First-principles data

[r²SCAN+rVV10] amorphous Si38O34.1N27.9 (remark: a learned potential made the glass): mean Born effective charge of nitrogen = -2.16 e, mean Born effective charge of oxygen = -1.79 e, mean Born effective charge of silicon = 3.20 e
[r²SCAN+rVV10] amorphous Si-La-Zr-O (cation ratio Si:La:Zr = 50:25:25) (remark: a learned potential made the glass; this method failed its lab check; its conductivities tend to be low): thermal conductivity at 300 K from Allen-Feldman theory = 0.693 W m⁻¹ K⁻¹, thermal diffusivity at 300 K = 0.335 mm²/s
[r²SCAN with HSE06's shift] amorphous Si-Ge-P-O (cation ratio Si:Ge:P = 65:26:9) (remark: a learned potential made the glass): calculated optical band gap (Tauc) = 6.085 eV, refractive index (633 nm) = 1.502
[r²SCAN+rVV10] amorphous Al82Si18 oxide (remark: a learned potential made the glass; this method failed its lab check; its conductivities tend to be low): thermal conductivity at 600 K from Allen-Feldman theory = 1.71 W m⁻¹ K⁻¹
[r²SCAN+rVV10] amorphous C:H (20 at.% H, ρ = 2.310 g/cm³) (remark: a learned potential made the glass): cell pressure = 7.0 GPa
[r²SCAN+rVV10] amorphous Sn-Si-In-O (cation ratio Sn:Si:In = 56:30:14) (remark: a learned potential made the glass): vibrational specific heat (harmonic, T = 100 K) = 0.175 J/(g K), vibrational specific heat (harmonic, T = 150 K) = 0.261 J/(g K), vibrational specific heat (harmonic, T = 200 K) = 0.329 J/(g K), vibrational specific heat (harmonic, T = 250 K) = 0.383 J/(g K), vibrational specific heat (harmonic, T = 300 K) = 0.424 J/(g K), vibrational specific heat (harmonic, T = 400 K) = 0.481 J/(g K)
[HSE06] amorphous HfO2, H substituting for O (remark: this method missed its lab check; a learned potential made the glass): σ of the vertical level E − EV over sites, q = 0 → +1 = 0.27 eV
[r²SCAN+rVV10] amorphous Si-P-K-O (cation ratio Si:P:K = 68:20:12) (remark: a learned potential made the glass; this method failed its lab check; its conductivities tend to be low): thermal conductivity at 600 K from Allen-Feldman theory = 0.867 W m⁻¹ K⁻¹
[r²SCAN+rVV10] amorphous Al-doped ZrO2 (23 cation % Al) (remark: a learned potential made the glass): κ_min (Cahill-Pohl, 300 K) = 1.2 W m⁻¹ K⁻¹, high-temperature minimum thermal conductivity (Cahill model) = 1.4 W m⁻¹ K⁻¹, compressional wave velocity = 6.34 km s⁻¹, transverse sound velocity = 3.38 km s⁻¹
[r²SCAN+rVV10] amorphous Zn-Sn-Ga-O (cation ratio Zn:Sn:Ga = 53:39:8) (remark: a learned potential made the glass): vibrational specific heat (harmonic, T = 500 K) = 0.501 J/(g K), vibrational specific heat (harmonic, T = 600 K) = 0.516 J/(g K)
[HSE06] amorphous SiN1.333, holes trapped by the film itself, site-to-site average (remark: this method missed its lab check in oxides; a learned potential made the glass; only 2 of 6 sites gave a value): vertical transition level (+2 → +1) relative to the valence band maximum = 3.62 eV, vertical charge transition level below the CBM, charge +2 to +1 = 0.69 eV
[HSE06] amorphous SiO2, As substituting for Si, site-to-site average (remark: this method missed its lab check; a learned potential made the glass; HSE06 spreads holes too much in silica): vertical transition level (-1 → 0) relative to the valence band maximum = 1.99 eV, vertical charge transition level below the CBM, charge -1 to 0 = 5.51 eV